[DFT-r2SCAN] Ge₂Si₃Sn [Cm] (remark: doubtful: it includes the strain energy of another functional's geometry): mixing energy relative to SiGe and SiSn in the Cm structure = 30.37 meV/atom